Computed values

According to N12, a neutral Pd vacancy (10-fold site) in Pd6Sn2P (space group P31m) (27-atom cell, μi = μi(pure element)) (remark: doubtful: it includes the strain energy of another functional's geometry) has an E_f of 1.8 eV.

According to HSE06, a neutral Te-on-In antisite in BaIn2Te4 (space group I422) (28-atom simulation cell) has an average outward displacement of the defect's nearest neighbors of 0.178 Å and a maximum displacement of a host atom from its unrelaxed position of 0.230 Å.

At the N12 level, Zr substituting for Sc in ScTiNi (space group Pnma) (1 in 8) shows a density of electronic states g(E) within roughly 0.4 eV on either side of the Fermi level of 0.953 states/eV per atom.

According to r2SCAN, Zr3NbAl12 (space group P4mm) has a unit cell dimension a of 3.972 Å and a c-axis lattice parameter of 17.08 Å.

At the r2SCAN level, a neutral vanadium vacancy (next to 4 Al and 10 V) in V3Al (space group Cmmm) (36-atom cell, Al-rich growth conditions) shows an E_f of 2.3 eV.

According to PBEsol+SOC, a neutral Pt self-interstitial in Pt5AlSn (space group P4/mmm) (28-atom simulation cell) has a density of electronic states g(E) within roughly 0.4 eV on either side of the Fermi level of 0.453 states/eV per atom.

At the PBEsol level, a (0001) thin film of AuCu2Sn4 (thickness t ≈ 9 Å (ordered-cell indices), Bi substitution at the outermost Sn sites) shows a work function Φ of 4.2 eV.

At the rVV10 level, an atomically thin sheet of ZrS2Br2 (space group P-1) (4 layers thick) shows a direction-averaged hole mass mh (harmonic mean) of 2.293 m0.

According to r2SCAN+rVV10, Hf replacing Ti in ZrTiMoCu (space group F-43m) (1/8 substitution) has a substitutional energy of 0.0 eV.

At the PBEsol level, CeCoSb2 (space group P4/nmm) shows a volume of 22 Å^3/atom.

According to HSE06, a (001)-oriented surface of Nb2Co7 (space group C2/m) (11.7 Å thin film) (remark: doubtful: the cells may be in different spin or electronic states, so their differences needn't come from the stated change) has a work function Φ of 4.6 eV.

At the HSE06 level, Fe3Ga2 (space group R-3m) (remark: doubtful: the cells may be in different spin or electronic states, so their differences needn't come from the stated change) shows a net magnetic moment μ of 1.6 μB per atom.

At the PBEsol level, a neutral Co vacancy (next to 8 Co and 4 Ti) in TiCo6Al (space group P4/mmm) (32-atom simulation cell) shows a density of electronic states g(E) within roughly 0.4 eV on either side of the Fermi level of 1.290 states/eV per atom, a spin polarization near EF of -58.47 %, a net spin magnetization integrated over the cell of 23.96 μ_B and a maximum local spin moment of 1.444 μ_B.

At the HISS level, a (010)-oriented surface of Pb5S3Te2 (space group R-3m) (8.7 Å thin film) shows a VBM depth below vacuum of 5.1 eV.

At the r2SCAN level, a (11-20)-oriented surface of Cu4Al3 (space group R3m) (6.8 Å thin film) shows an average nearest-neighbor distance ⟨dNN⟩ of 2.461 Å, a geometric slab thickness excluding atomic radii of 5.740 Å and a minimum interatomic distance of 2.376 Å.

According to DD-PBE0, a neutral Se-on-Te antisite in Rb2TeSe2 (space group Cc) (30-atom cell) has a calculated maximum bandgap in the neighbourhood of the Fermi energy of 1.600 eV and a calculated E_gap (HOMO-LUMO) of 1.600 eV.